Zn2MgS3 (Imm2, No. 44), (100) surface, Zn2MgS3-terminated, with Zn2MgS3 beneath by r²SCAN => surface energy 0.6 J/m^2
BiSrSe2F (P4/nmm, No. 129), (112) surface, SrSe-terminated, with Bi beneath by r2SCAN+rVV10 => surface energy 0.5 J/m^2
TiSn2O4 (P42/mbc), (100) surface, ending in Sn (out of SnO2) over 2 O (out of SnO2) and Sn by r²SCAN => surface energy 0.3 J/m^2
Lu2BaO4 (Pnma, No. 62), (001) surface, O-terminated, with BaO beneath by r²SCAN => surface energy 1.0 J/m^2
NaBC4O8 (Cmcm, No. 63), (001) surface, O-terminated, with O and C beneath by r²SCAN => surface energy 0.1 J/m^2
SnGe7 (P-43m, No. 215), (100) surface, terminated by a half layer of Ge, with 2 Ge and SnGe beneath by r²SCAN => surface energy 1.0 J/m^2
V4Ag2SrO12 (P4/nbm, No. 125), (111) surface, terminated by 2 O (out of 3 O), with a half layer of Ag, 2 O, O (out of 3 O) and 4 V beneath by r²SCAN => surface energy 0.5 J/m^2
orthorhombic SnTi3, (010) surface, Ti-terminated, with Sn beneath by r²SCAN => surface energy 1.5 J/m^2
Mg2CdZnSe4 (I-42m), (001) surface, ending in half a plane of Mg over 2 Se by r2SCAN+rVV10 => surface energy 0.9 J/m^2
SnZn5Nd2 (Cmcm, No. 63), (001) surface, terminated by a half layer of NdZnSn, with Zn beneath by r²SCAN => surface energy 1.2 J/m^2
V2S3 (P-1, No. 2), (001) surface, terminated by a half layer of S, with V, 2 S, 2 V, 2 S, V, 2 S and V beneath by r²SCAN => surface energy 0.7 J/m^2
La2Te (I4/mmm, No. 139), (103) surface, terminated by a half layer of La, with Te beneath by r2SCAN+rVV10 => surface energy 1.0 J/m^2
CrCuSe2 (R3m, No. 160), (11-20) surface, CrCuSe2-terminated, with CrCuSe2 beneath by r²SCAN => surface energy 0.6 J/m^2
ThCr2Si2-type Co2LaP2, (101) surface, P-terminated, with Co beneath by r²SCAN => surface energy 1.5 J/m^2
Lu2WO6 (P2/c), (10-1) surface, ending in 2 O over W by r²SCAN => surface energy 1.4 J/m^2
AlGaSr (P-6m2, No. 187), (0001) surface, terminated by a half layer of Sr, with GaAl beneath by r²SCAN => surface energy 1.0 J/m^2
V3TiO8 (Cm, No. 8), (010) surface, V3TiO8-terminated, with V3TiO8 beneath by r²SCAN => surface energy 0.8 J/m^2
Al2Ba3P4 (Pnma, No. 62), (011) surface, Ba-terminated, with P beneath by r2SCAN+rVV10 => surface energy 0.8 J/m^2
AlTi3C (Pm-3m, No. 221), (111) surface, terminated by a half layer of C, with Ti3Al beneath by r²SCAN => surface energy 2.7 J/m^2
Al3Sc9N2 (P-3m1, No. 164), (10-10) surface, terminated by a half layer of ScAl, with 2 Sc beneath by r²SCAN => surface energy 1.5 J/m^2
TaZrBa2O6 (Fm-3m, No. 225), (110) surface, terminated by a half layer of O, with Ba2ZrTaO2 beneath by r²SCAN => surface energy 1.5 J/m^2
Zr2In2MnS6 (C2/m, No. 12), (001) surface, terminated by a half layer of In, with 3 S beneath by r²SCAN => surface energy 0.1 J/m^2
Hf2Sc3Si4 (P41212, No. 92), (100) surface, terminated by 2 Si, with Sc beneath by r²SCAN => surface energy 1.8 J/m^2
BaPtCd2 (Cmcm), (010) surface, ending in Ba over 2 Cd by r²SCAN => surface energy 0.6 J/m^2
δ-Y2Si2O7 (Pnma, No. 62), (010) surface, Y-terminated, with 2 O beneath by r²SCAN => surface energy 1.6 J/m^2
CdCN2 (R-3m), (10-14) surface, ending in N over CdC by r²SCAN => surface energy 0.8 J/m^2
AuPdY2 (P21/m, No. 11), (100) surface, terminated by 2 Y, with PdAu beneath by r²SCAN => surface energy 1.1 J/m^2
BaP2O6 (P212121), (010) surface, ending in O over P and 2 O by r²SCAN => surface energy 0.4 J/m^2
L12 In3U, (111) surface, In3U-terminated, with In3U beneath by r²SCAN => surface energy 1.0 J/m^2
ULi4O5 (I4/m, No. 87), (001) surface, ULi4O5-terminated, with ULi4O5 beneath by r²SCAN => surface energy 0.7 J/m^2
OsZrGe (P-62m, No. 189), (10-10) surface, Zr-terminated, with Ge beneath by r²SCAN => surface energy 2.6 J/m^2
Mo3BaO10 (P21/c, No. 14), (001) surface, O-terminated, with O and Ba beneath by r²SCAN => surface energy 0.4 J/m^2